LAK run on CoNi3Pd2 (P3m1) finished: magnetic moment per atom = 0.79 μB/atom
r²SCAN+D3(BJ) run on VSTe (P3m1) finished: magnetic moment per atom = 0.47 μB/atom